At the r²SCAN level, tetragonal Rb2HI (No. 123) shows a density ρ of 2.818 g/cm³, an average nearest-neighbor distance of 3.530 Å, an average distance between I and its 6 nearest neighbours of 3.531 Å and an average distance between H and its 6 nearest neighbours of 3.531 Å. At the GGA-PBEsol level, PbCd5Te6 (R3) shows a density ρ of 5.911 g/cm³, an average nearest-neighbor distance of 2.824 Å, an a of 8.133 Å, a c lattice constant of 22.58 Å and an average distance between Te and its 4 nearest neighbours of 2.865 Å. At the r²SCAN level, hexagonal HfTa5N6 (No. 187) shows a density ρ of 15.05 g/cm³, an average nearest-neighbor distance of 2.205 Å, an a of 2.973 Å, a c lattice constant of 16.83 Å and an average nearest-neighbor distance at the 6-coordinate Ta site of 2.209 Å. According to r²SCAN, cubic Mg7Sn (No. 225) has a density ρ of 2.652 g/cm³, an average nearest-neighbor distance of 3.174 Å, an a of 8.977 Å and an average nearest-neighbor distance at the 12-coordinate Sn site of 3.174 Å. According to r²SCAN, monoclinic PbSi3C3Sn (No. 6) has a density ρ of 5.772 g/cm³, an average nearest-neighbor distance of 1.987 Å, an a of 6.178 Å and a b lattice parameter of 3.217 Å. According to r²SCAN, Ga4SeSTe4 (P1) has a density ρ of 5.007 g/cm³, an average nearest-neighbor distance of 2.436 Å, an a of 7.048 Å, a b lattice parameter of 7.097 Å, a c lattice constant of 7.962 Å and an average distance between Se and its 2 nearest neighbours of 2.352 Å. At the r²SCAN level, monoclinic Cs2KAg3C6 (No. 12) shows a density ρ of 3.417 g/cm³, an average nearest-neighbor distance of 1.940 Å, an a of 12.38 Å, a b lattice parameter of 6.591 Å, a c lattice constant of 8.416 Å and a β (conventional cell) of 97.44 degrees. According to HSE06, tetragonal PbBe4SSe4 (No. 119) has a density ρ of 4.999 g/cm³, an average nearest-neighbor distance of 2.283 Å, an a of 3.701 Å, a c lattice constant of 28.68 Å and an average nearest-neighbor distance at the 4-coordinate Pb site of 2.911 Å.